rhombohedral MgHf2C (No. 160), carbon-site boron, 1/7 substitution
functional: r2SCAN
density of states within about 0.4 eV of the Fermi level: 0.610 states/eV per atom